Calculated properties

[r²SCAN] monoclinic KLu(CO3)2 (#15): abs(C_Q) for Lu = 859 MHz, highest Lu NQR frequency = 170 MHz, principal EFG component V_zz at the C site = 2.85 ×10²¹ V/m², electric field gradient asymmetry η at the carbon nucleus = 0.24
[r2SCAN+rVV10] NpOCl2 (Immm): abs(C_Q) for Cl = 12.5 MHz, highest Cl NQR frequency = 6.51 MHz
[r²SCAN] orthorhombic LaAu3Al2 (#65): abs(C_Q) for Al = 2.89 MHz, highest Al NQR frequency = 0.836 MHz
[r2SCAN+U] orthorhombic Ca2MnFeO5 (#62): abs(C_Q) for Mn = 22.3 MHz, highest Mn NQR frequency = 6.38 MHz, principal EFG component V_zz at the Fe site = -8.46 ×10²¹ V/m², electric field gradient asymmetry η at the iron nucleus = 0.26